Simulation summary

Crystal & Symmetry & System & Method & Remark & Result \\
\hline
CdPb₃S₅Sn (112̄0) surface & R3m, rhombohedral & 8.2-Å-thick slab & HSE06 & - & calculated band gap 2.06 eV \\
Sr2NiF6 & P-3m1 & - & r2SCAN & - & bulk modulus 92 GPa \\
As₄Ga₅N (100) surface & Imm2, orthorhombic & 5.8-Å-thick slab & r2SCAN & - & mean distance to the nearest neighbour 2.233 Å; distance between the film's outermost nuclei 4.590 Å; shortest distance between two atoms 1.868 Å \\
CaCuMg & P31m, trigonal & neutral Mg vacancy (V_Mg), periodic cell with 27 atoms & LDA & - & density of states within about 0.4 eV of the Fermi level 0.601 states/eV per atom \\
Ba2MoWO6 & Fm-3m & - & HSE06 & - & calculated band gap 0.00 eV \\
rhombohedral potassium niobium oxide & R3m, rhombohedral & Ga on the Nb site (Ga_Nb), substituted fraction x = 1/9 & PET-OMat-S (machine-learned potential) & - & substitution energy 6.69 eV \\
Sc3Pd2 & P4/mbm & (100) surface, 10.9 Å film & HSE06 & - & work function 3.52 eV \\
MgIn2GeN4 & I-42m & - & HSE06 & - & calculated widest gap near the Fermi level 1.954 eV; calculated gap between filled and empty levels 1.954 eV \\
La2NiAgZn & P21/m & (010) surface, 4.5 Å film & HISS+SOC & doubtful: it includes the strain energy of another functional's geometry & surface energy 0.98 J/m² \\
GeMg₂Rh₄Zr & P4/mmm, tetragonal & - & r2SCAN & - & lattice constant a 4.323 Å; lattice constant c 6.410 Å \\
Al₂Au₅Zn₂ (010) surface & C2/m, monoclinic & 6.5-Å-thick slab & PET-OMat-S (machine-learned potential) & - & surface energy 0.63 J/m² \\
RuRh3 & Pm-3m & (311) surface, 9.1 Å film & mBEEF & doubtful: it includes the strain energy of another functional's geometry & surface energy 2.63 J/m² \\